DFT results

## Ru₂P₂SeS (P-1, triclinic), ordered P-1 structure with 57% unlike-atom pairs
DFT-LDA results
remark: doubtful: it includes the strain energy of another functional's geometry
ΔE relative to the P-1 ordered structure (36% unlike pairs): 5.381 meV per atom